Calculated properties

Calculations on Co(acac)3 adsorbed on Co/Si-terminated CoSi(100) precovered with 1.3 acac per nm² (1.56 nm² cell, acac: acetylacetonate) with rev-vdW-DF2 (remark: this method missed its lab check on clean surfaces; it binds differently on the clean surface) yield a ΔΔE_ads vs. clean surface (positive = weaker binding) of 1.24 eV.

With rev-vdW-DF2, we obtain for RuCl4 adsorbed on Ru(0001) with an B precoverage of 23.6 nm⁻² (supercell area of 1.02 nm²) (remark: this method missed its lab check on clean surfaces; the surface itself rearranges; a bond is so stretched that an adsorbate may be little more than its pieces; an adsorbed state may be short-lived; it may split as it lands; the layer has a lower arrangement that the search missed; the search may have missed a lower arrangement of the layer) a ΔΔE_ads vs. clean surface (positive = weaker binding) of 1.54 eV.

With RPBE//rev-vdW-DF2, we obtain for SiH<sub>3</sub>SiH<sub>2</sub> adsorbed on Si-terminated Mo<sub>3</sub>Si(110) precovered with 5.9 I per nm² (in-plane cell area 1.35 nm²) (remark: the same calculation in rev-vdW-DF2 missed its lab check on clean surfaces; an adsorbate has partly split) a ΔΔE_ads vs. clean surface (positive = weaker binding) of 2.12 eV.

With optB88-vdW//rev-vdW-DF2, we obtain for C2 adsorbed on (110)-oriented, Al/Co-terminated CoAl after prior adsorption of 6.6 AlCl per nm² (in-plane cell area 0.91 nm²) (remark: the same calculation in rev-vdW-DF2 missed its lab check on clean surfaces; the program warned about an electronic state) a ΔΔE_ads vs. clean surface (positive = weaker binding) of 0.20 eV.

With RPBE//rev-vdW-DF2, we obtain for HI adsorbed on the Mo(110) surface with 2.3 preadsorbed acetylacetonate ligands per nm² (1.75 nm² cell, acac: acetylacetonate) (remark: the same calculation in rev-vdW-DF2 missed its lab check on clean surfaces; an adsorbed state may be short-lived; the layer has a lower arrangement that the search missed; the clean surface's cell may differ in width) a ΔΔE_ads vs. clean surface (positive = weaker binding) of 0.67 eV.

With optB88-vdW//rev-vdW-DF2, we obtain for AlH(CH<sub>3</sub>)<sub>2</sub> on EtCp-precovered (3.0 nm⁻²) Al/Ni-terminated NiAl(110) (in-plane cell area 1.64 nm²) (remark: the same calculation in rev-vdW-DF2 missed its lab check on clean surfaces; the clean surface's cell may differ in width) a ΔΔE_ads vs. clean surface (positive = weaker binding) of 0.44 eV.

With rev-vdW-DF2, we obtain for SiH3CH3 adsorbed on Si-terminated CoSi2(111) precovered with 2.7 Me-amd per nm² (1.49 nm² cell, Me-amd: N,N'-dimethylacetamidinate) (remark: this method missed its lab check on clean surfaces; the layer rearranges into a lower form than its reference; the layer has a lower arrangement that the search missed; the clean surface's cell may differ in width) a ΔΔE_ads vs. clean surface (positive = weaker binding) of -0.19 eV.

With rev-vdW-DF2, we obtain for NiCl<sub>2</sub> adsorbed on Si-terminated NiSi<sub>2</sub>(111) precovered with 6.1 I per nm² (in-plane cell area 1.15 nm²) (remark: this method missed its lab check on clean surfaces; a bond is so stretched that an adsorbate may be little more than its pieces; it may split as it lands) a ΔΔE_ads vs. clean surface (positive = weaker binding) of 0.24 eV.